DFT results

compound & space group & functional & remark & net magnetization [Bohr magnetons per atom] \\
\hline
Ca$_{2}$FeGaO$_{5}$ & Ima2, orthorhombic & r²SCAN & - & 0.0 \\
Fe$_{2}$Au$_{5}$As$_{3}$ & Pm, monoclinic & r²SCAN+rVV10 & - & 0.0 \\
NbRuWTe$_{6}$ & P$\bar{1}$, triclinic & r²SCAN+rVV10 & - & 0.0 \\
TiMnB$_{4}$ & Pbam, orthorhombic & r²SCAN & the magnetic order is undecided & 0.0 \\
MgNb & Pm$\bar{3}$m, cubic & r²SCAN & the magnetic order is undecided & 0.0 \\
Ge$_{2}$TcO$_{6}$ & Pnnm, orthorhombic & HSE & - & 0.0 \\
Mn$_2$YP$_2$ & I4/mmm & r²SCAN+rVV10 & the magnetic order is undecided & 0.0 \\
VCo$_{7}$ & P$\bar{6}$m2, hexagonal & r²SCAN & - & 1.1 \\
InGaV$_{2}$O$_{6}$ & P$\bar{3}$m1, trigonal & r²SCAN+U & the magnetic order is undecided & 0.0 \\
CsZr$_{3}$F$_{13}$ & P6$_{3}$mc, hexagonal & r²SCAN & - & 0.0 \\
Nb3Al & P4/mmm & r²SCAN & - & 0.0 \\
SrNiC & C2/m, monoclinic & r²SCAN & - & 0.0 \\
Cu$_{6}$B$_{12}$O$_{25}$ & C2, monoclinic & r²SCAN+U & the magnetic order is undecided & 0.0 \\
TaVGe$_{2}$ & C2/m, monoclinic & r²SCAN & - & 0.0 \\
Mg5Te4S & P21 & r²SCAN+rVV10 & - & 0.0 \\
BePtSe3 & No. 160 & r²SCAN+rVV10 & - & 0.0 \\